First-principles data

PBE+D3(BJ) gives the neutral point defect Vac$_\text{Se}$ (site 1 of 4) in TaWMo$_{2}$Se$_{8}$ [Pmm2, #25] (24-atom cell, from the pure elements) a formation enthalpy of 3.33 eV.
GGA-PBEsol predicts that Ta substituting for Nb in NbMoC2 [P-3m1] (25% Ta) has an average DOS within approximately ±0.4 eV of the Fermi level of 0.592 states/eV per atom.
GGA-PBEsol gives PdNiGeSi [P2$_{1}$/m, #11] a V/N of 13.9 Å³/atom.
GGA-PBEsol predicts that MnCoSi [Pnma, #62] has a total magnetic moment per atom of 0.92 μ_B/atom.
r²SCAN predicts that P substituting for Se in CdIn2Se4 [P-42m] (1 in 16) has an energy of substitution of 1.96 eV.
PET-MAD-S 1.6 (machine-learned potential) gives TiPdSi$_{2}$ [P2$_{1}$/m, #11] a V/N of 14.9 Å³/atom.
HSE06@PBE predicts that a (110)-oriented surface of zinc-blende Si$_{0.5}$Ge$_{0.5}$ (9.9 Å film, hydrogen-capped) has an IP of 4.88 eV.
GGA-PBEsol predicts that a (001)-oriented surface of orthorhombic perovskite BaCeO$_{3}$ [Pnma, #62] (6.2 Å film) has an electron affinity (EA) of 2.76 eV.
GGA-PBE gives a neutral C vacancy (site 1 of 6) in SnSiC2 [P3m1] (36-atom cell, from the pure elements) (remark: doubtful: it includes the strain energy of another functional's geometry) a formation enthalpy of 0.94 eV.
HSE gives ordered PbS$_{0.5}$Te$_{0.5}$ [R$\bar{3}$m, #166] a calculated widest band gap in the vicinity of the Fermi level of 1.011 eV and a calculated HOMO-LUMO gap of 1.011 eV.
GGA-PBEsol predicts that rock-salt TbTe (remark: doubtful) has an average DOS within approximately ±0.4 eV of the Fermi level of 3.590 states/eV per atom and a spin polarization near the Fermi level of -90.02 %.
GGA-PBEsol predicts that HfSiS [P4/nmm, #129] has a formation energy from the elements of -1.27 eV per atom.